Calculated properties

Ge2Ga2Te5 (P-3m1) was studied in MS2 (remark: doubtful: it includes the strain energy of another functional's geometry), where its ΔEf equals -0.13 eV/atom.
Within PET-OMat-S (machine-learned potential), SnGeSe2 (R-3m) (+3% (11-20) biaxial strain, out-of-plane dimension fixed) is found to have a strain energy of 15.98 meV per atom and a mean in-plane stress σ∥ (positive = tensile) of 3.165 GPa.
Within PET-OMAD-S (machine-learned potential), WGeSi (Pm) (-1% isotropic strain within the (001) plane) is found to have an average volume per atom of 13.9 Å^3/atom.
MgHgZnTe3 (Imm2) (-2% uniaxial deformation along [010]) was studied in PET-OMAD-S (machine-learned potential), where its average volume per atom equals 31.7 Å^3/atom.